First-principles data

RPBE//r2SCAN+rVV10 gives the etch step (*Si)2(*SiH)Si(NH2) + H2O(g) + H2O(g) → (*Si)(*SiH)Si(NH2)(OH) + *SiH + H2O(g) (H2O breaking the Si-Si back bond, with a second H2O as the proton's relay) on NH2/H-terminated Si(100)-(2×1) (one of each per dimer, all NH2 on one side of the row) (1.18 nm² cell) (remark: r2SCAN+rVV10 missed its lab check on barriers) an activation energy from the adsorbed state of 2.16 eV, a TS energy relative to isolated reactants of 1.86 eV and a reverse activation energy relative to the adsorbed products of 1.65 eV. RPBE//r2SCAN+rVV10 gives the etch step (*O)2Si(OH)2 + HF(g) → (*O)SiF(OH)2 + *OH (HF breaking the Si-O back bond; once the site has reacted with 1 H2O) on OH-terminated amorphous SiO2 (4.1 OH nm⁻²) (at the Si that starts bonded to O at 1.61, O at 1.63, O at 1.63 and O at 1.63 Å, whose 1.63 Å bond breaks, 1.45 nm² cell) (remark: r2SCAN+rVV10 missed its lab check on barriers; one patch of a glass that a learned potential made; one site of one small amorphous model; the surface is metastable, as it has a lower form) an activation energy from the adsorbed state of 1.42 eV, a TS energy relative to isolated reactants of 1.15 eV and a back-reaction barrier of 1.47 eV. rev-vdW-DF2//r2SCAN+rVV10 predicts that the reaction N-H* + HfCp2Me2 → N-Hf(C5H5)2Me* + CH4 (HfCp2Me2 = bis(cyclopentadienyl)dimethylhafnium) on amorphous Si3N4, surface groups: 4.3 NH2/nm² + 4.3 NH/nm² (1.16 nm² cell) (remark: r2SCAN+rVV10 missed its lab check on barriers; its edge-sharing tetrahedra may be unusually reactive; one patch of a glass that a learned potential made; the slab has a lower form) has an activation barrier from the adsorbed state of 0.91 eV and an E_TS relative to the separated reactants of 0.18 eV. HSE06-D3(BJ)//r2SCAN+rVV10 predicts that the etch step (*GeH)(*Si)2SiH + HF(g) → (*Si)2SiHF + *GeH2 (HF breaking the Si-Ge dimer bond) on Si0.5Ge0.5(100)-(2×1):H (one H per dimer atom) (at the Si that starts bonded to H at 1.49, Si at 2.35, Si at 2.36 and Ge at 2.46 Å, whose 2.46 Å bond breaks, 1.22 nm² cell) (remark: r2SCAN+rVV10 missed its lab check on barriers; one random arrangement of the alloy) has an activation energy from the adsorbed state of 1.48 eV, a TS energy relative to isolated reactants of 1.34 eV and a back-reaction barrier of 2.36 eV. ωB97M-V//r2SCAN+rVV10 predicts that the reaction O-H* + Ti(OiPr)4 → O-Ti(OiPr)3* + iPrOH (first ligand exchange) on hydroxylated m-HfO2(001) with 7.6 bridging OH groups per nm² (1.06 nm² cell) (remark: r2SCAN+rVV10 missed its lab check on barriers; a lower path may exist; crowded by its periodic images) has an activation energy from the adsorbed state of 0.46 eV, an E_TS relative to separated reactants of -2.21 eV and a reverse activation energy from the adsorbed products of 0.71 eV. optB88-vdW//r2SCAN+rVV10 gives the reaction C7H5O* + H2O → benzaldehyde + OH* at a full inhibitor layer of benzaldehyde (bound by benzaldehyde → C7H5O* + ½ H2; 2.5 per nm²) on clean ruthenium (0001) surface (1.57 nm² cell) (remark: r2SCAN+rVV10 missed its lab check on layers' densities and losses; includes a rearrangement of the surface) an activation barrier from the adsorbed state of 1.22 eV.